Simulation summary

Zn(C₂H₅)₂* on Zn-precovered Ir(111), 15.5 Zn nm⁻², 1.03 nm² cell; RPBE//rev-vdW-DF2 (remark: the same calculation in rev-vdW-DF2 missed its lab check on clean surfaces; an adsorbed state may be short-lived; it may split as it lands); weakening of adsorption relative to the clean surface (positive if weaker) 0.53 eV
H₂* on Cl-precovered Ru(0001), 6.9 Cl nm⁻², 1.02 nm² cell; rev-vdW-DF2 (remark: this method missed its lab check on clean surfaces; it may split as it lands; it binds differently on the clean surface); weakening of adsorption relative to the clean surface (positive if weaker) 0.47 eV